Simulation summary

Fe2Ni5Pd (space group Pbam), (001) plane strained biaxially by +0.5% by MACE-MPA-0 (machine-learned potential) -> strain energy 0.458 meV/atom, average in-plane stress (σxx + σyy)/2 (tensile > 0) 1.227 GPa